First-principles data

HSE06 (relaxed in HSE06) predicts that hydrogen interstitial (H_i) in a-Ga-Sn-Zn-O with Ga:Sn:Zn = 1:2:4 (remark: a learned potential made the glass; not checked against measurements) has a σ[E(OH + 2 adjacent trapped e⁻) − E(hydride)] across sites for q = -1 of 0.43 eV.